Calculated properties

MgZnIn4Se8 [#160]
functional: DFT-HSE06
calculated band gap: 0.73 eV

C14H16Cu2N8S4 [#2], at p = 0.5 GPa
functional: HLE16
calculated band gap: 0.60 eV

SrO2 [#62]
functional: DD-r2SCANH
calculated band gap: 6.35 eV

Mn3S2Te [#186]
functional: DFT-HSE06
calculated band gap: 1.09 eV